Calculated properties

r2SCAN predicts that Cs2Mo3Te4 (space group Pm-3m) has a shear modulus of 9 GPa and a Young's modulus of 23 GPa.

r2SCAN predicts that the TaNiB (170) surface (space group Cmcm) (no spin) has a γ_surf of 3.2 J/m2.

r2SCAN gives ordered LiBa0.5Ca0.5AlN2 (space group P21/c) a bulk modulus of 91 GPa.

r2SCAN gives the (001) surface of PbZn4SnO4 (space group P1) (remark: on the ZnO side of (001), O next to Zn, H to O and Zn) a r2SCAN activation energy for dissociation of adsorbed H2O of 0.31 eV and a DFT-r2SCAN transition-state energy for bond cleavage in H2O of -0.39 eV.

r2SCAN predicts that LuY2CuO6 (space group P-1) has a bulk modulus of 159 GPa.

r2SCAN gives ZnCN2 (space group I-4m2) a mass density of 3.36 g/cm3, an energy relative to competing phases of 5 meV/atom and a crystal binding energy relative to isolated atoms of 4.80 eV per atom.

r2SCAN gives Au3InSn (space group Pmmn) a magnetic moment of 0.0 μB per atom.

r2SCAN predicts that Zr6Pd2Hg (space group I4/mmm) has a magnetic moment of 0.0 μB per atom.

r2SCAN+rVV10 gives CaLu2ZrTe6 (space group C2/m) (element: Te) a formation energy of a surface Te vacancy of 3.46 eV.

r2SCAN+U gives Ca33Mn4SnO38 (space group R3) (remark: the magnetic order is undecided) a magnetic moment of 0.0 μB per atom.

r2SCAN+D4 predicts that Ta4Sb7Se17 (space group P3) has a magnetic moment of 0.0 μB per atom.

HSE06, as a correction to r2SCAN+rVV10 predicts that the TlYMgS3 (010) surface (space group Cmcm) has an E_vac − E_C (HSE06) of 2.32 eV.

r2SCAN predicts that the (10-11) surface of ReB2-type WB2 (space group P63/mmc) has an E_vac − E_F of 4.7 eV.

HSEsol predicts that calcium ferrite-type CaAl2O4 (space group Pnma) has a magnetic moment of 0.0 μB per atom.

r2SCAN predicts that ordered Cd0.5Zn0.5Se0.5S0.5 (space group Pmn21) has a magnetic moment of 0.0 μB per atom.

HSE06 predicts that MgPH (space group P21/m) (remark: or more) has a HSE06 hole effective mass along the heaviest direction of 50 m₀.

derived from a search for surface states (r2SCAN) gives ZnAl2As2Te (space group Pmn21) a bulk bandgap retention at the surface with a semilocal functional of 99 %.

r2SCAN predicts that NaGdI4 (space group P2/m) has a magnetic moment of 0.0 μB per atom.

r2SCAN predicts that BaTaF6 (space group R-3) has a shear modulus of 23 GPa and a Young's modulus of 56 GPa.

r2SCAN+U predicts that Na2Ni3O7 (space group P63/m) has a shear modulus of 49 GPa and a Young's modulus of 125 GPa.

a learned potential, on slabs that it relaxed and DFT didn't predicts that KNaMo3O10 (space group Pnma) has a mean surface energy γ of the equilibrium morphology (slabs relaxed by ML force field, not by DFT) of 0.33 J/m2, a surface area share of the dominant form in the equilibrium morphology (slabs relaxed by ML potential, not DFT) of 53 %, a flatness of the equilibrium crystal shape from slabs relaxed with a machine-learning potential rather than DFT of 1.08, an equilibrium crystal shape (ECS) elongation from MLFF-relaxed slabs without DFT relaxation of 1.98 and a Wulff particle sphericity Ψ (surface slabs relaxed by a machine-learning force field, not DFT) of 0.86.

r2SCAN gives Rb2Cu2HfSe4 (space group P42/mcm) a magnetic moment of 0.0 μB per atom.

r2SCAN predicts that BaAlSiO4F (space group P21/c) has an E_form of -3.4 eV per atom.

r2SCAN predicts that the helium interstitial in Hf3S (space group Cmcm) (remark: in a cell of 24 atoms) has a single-atom helium binding energy in the host of -2.75 eV and a lattice volume expansion due to a single helium interstitial of 13.7 Å^3.

r2SCAN+rVV10 gives CsSbTeSe (space group R3m) a V/N of 35 Å³ per atom.

r2SCAN gives the Ag3CrF6 (011) surface (space group P21/c) an adsorption energy of intact H2 (r²SCAN) of -0.42 eV.

r2SCAN+rVV10 gives In2Ga3AlAs6 (space group P21) a bulk modulus of 70 GPa.

HSE06 gives Ba2Mg(BO3)2 (space group R-3m) a calculated direct gap E_g^dir of 6.74 eV.

HSE06 predicts that LuIn3O6 (space group Ia-3) has a calculated electronic band gap of 3.2 eV.

HSE06 predicts that Be(NO3)2 (space group I-42d) has a calculated electronic band gap of 5.9 eV.

r2SCAN gives PtGaAl (space group F-43m) a magnetic moment of 0.0 μB per atom.

r2SCAN predicts that RaIrGa4 (space group Pmma) has a shear modulus of 30 GPa and a Young's modulus of 78 GPa.